Hf₂Ta₂N₃ (I4/mmm, No. 139); DFT-PBEsol; formation enthalpy: -1.4 eV atom⁻¹
Ag2CuO4 (P21/c); r²SCANh; formation enthalpy: -0.2 eV atom⁻¹
NiSc₂RuTe₂ (I-42d, No. 122); r²SCAN+rVV10; formation enthalpy: -0.9 eV atom⁻¹
CaIr₄Sn₂Sb₁₀ (P1, No. 1); r²SCAN+rVV10; formation enthalpy: -0.5 eV atom⁻¹
Na₂ZnNb₄O₈ (R-3m, No. 166); DFT-HSE06; formation enthalpy: -2.3 eV atom⁻¹
wurtzite-derived Mg₂SbN₃ (Cmc2₁, No. 36); DFT-r2SCAN; formation enthalpy: -0.5 eV atom⁻¹
ScInN2 (P-6m2); DFT-r2SCAN; formation enthalpy: -1.0 eV atom⁻¹
RuTeS (P2₁3, No. 198); r²SCAN+rVV10; formation enthalpy: -0.5 eV atom⁻¹